Computed values

Y4PAsBi2 [P2/m], on the lattice of Sc4PAsBi2 by DFT (PBEsol) (remark: without LO-TO splitting) -> highest zone-center phonon frequency 332 cm-1